Task: estimate the r2SCAN meta-GGA result for MnGaAl (P4/nmm, No. 129).
Answer: net moment 0.00 μB/atom